Ta3RhPt2 (P4/mmm); DFT (PBEsol); bulk modulus 268 GPa
Cs2Cd2F4BrCl (I4mm); DFT (PBEsol); bulk modulus 33 GPa
KLi2P (R3m); PET-OMat-S (machine-learned potential); bulk modulus 22 GPa
Cu4TiTe4 (I-42m); PET-OMat-S (machine-learned potential); bulk modulus 52 GPa
SrPdAlSi2 (I-4m2); DFT (PBEsol); bulk modulus 96 GPa
CsNa2CuO2 (I4/mmm); DFT (PBEsol); bulk modulus 40 GPa
CdPbAs2 (P-4m2); DFT (PBEsol); bulk modulus 50 GPa
TiNbNi (I4mm); SevenNet-0 (machine-learned potential); bulk modulus 164 GPa
Cd2Zn5S5Te2 (R3m); Stillinger-Weber (force field); bulk modulus 90 GPa
Ga3AlP2N2 (Pmm2); DFT (PBEsol); bulk modulus 120 GPa
SnSi4C (Imm2); hybrid DFT (HSE06); bulk modulus 106 GPa
LiYAuTl (F-43m); vdW-DF; bulk modulus 64 GPa